Calculated properties

## the transition state of the gas-phase protolysis RuF5 + (CH3)2NNH2 → Ru(CH3N(CH3)NH)F4 + HF, quartet path
ωB97X-D3(BJ) results
interatomic distance R(H-F) of the incipient bond: 1.28 Å
MBO(H···F) for the bond being formed: 0.38